Compound  System  Theory  Remark  Result
α-quartz SiO2(0001) with 9.7 F per nm²  recoil ejection of O from the surface, kick along the outward normal to the O atom, which has 2 O-Si bonds to the surface and lies 1.87 Å below the highest atom, 1.44 nm² cell at 0 K  HSE06 on r2SCAN geometries  not checked against measurements  frozen-atom removal energy (to take neutral O far away with every atom frozen) 9.28 eV
slab of Si(100)-(2×1) with each dimer atom capped by one H and 1.7 caps per nm² subsequently exchanged for Br  recoil ejection of Br from the surface, 1.18 nm² slab at 0 K, outermost Br launched along the outward normal, 1 bond to substrate Si  HSE06 on r2SCAN geometries  the same calculation in r2SCAN missed its lab check on differences between elements' cohesive energies  frozen-atom removal energy (to take neutral Br far away with every atom frozen) 3.62 eV